PBEsol gives orthorhombic yttrium scandium oxide (YScO3) in Imma an energy relative to the R-3c structure of -30.77 meV/atom.
SevenNet-l3i5 (machine-learned potential) gives CaIrO3-type Ga2O3 an energy relative to the R-3c structure of 254.1 meV/atom.
SevenNet-l3i5 (machine-learned potential) gives monoclinic lithium niobium oxide (LiNbO3) in C2/m an energy relative to the R-3c structure of 10.10 meV/atom.
RPBE gives hexagonal YAlO3 in P63/mmc (remark: doubtful: it includes the strain energy of another functional's geometry) an energy relative to the R-3c structure of 34.05 meV/atom.
SevenNet-l3i5+D3(BJ) (machine-learned potential) gives rhombohedral indium oxide (In2O3) in R-3 an energy relative to the R-3c structure of 72.42 meV/atom.
vdW-DF-cx gives orthorhombic lanthanum gallium oxide (LaGaO3) in Imma an energy relative to the R-3c structure of -0.43 meV/atom.
MACE-MPA-0+D3(BJ) (machine-learned potential) predicts that rhombohedral copper niobium oxide (CuNbO3) in R3c has an energy relative to the R-3c structure of -0.45 meV/atom.
LDA gives NaBiO3 in R3c (started as Cc) an energy relative to the R-3c structure of -15.48 meV/atom.
PBE predicts that NaMoO3 in Pm-3m (remark: doubtful: it includes the strain energy of another functional's geometry) has an energy relative to the R-3c structure of 6.59 meV/atom.